Calculations on intermetallic Sc4RhPd2Ga (R-3m) with r2SCAN yield a N(E) within ~0.2 eV of E_F of 0.480 states/eV per atom.
With r2SCAN+SOC, we obtain for a neutral Zr vacancy in ZrNb2C3 (Immm) (30-atom cell, from the pure elements) (remark: doubtful: it includes the strain energy of another functional's geometry) an energy of formation of 5.96 eV.
Calculations on zirconium incorporated on the indium sublattice (Zr_In) in φ-AgIn2 (substituted fraction x = 1/16) with r2SCAN+D3(BJ)-ATM+SOC yield a N(E) within ~0.4 eV of E_F of 0.416 states/eV per atom.
With rVV10, we obtain for a sheet of RhPoBr (C2/m) (thickness of 3 layers) an E_vac − E_VBM of 4.96 eV.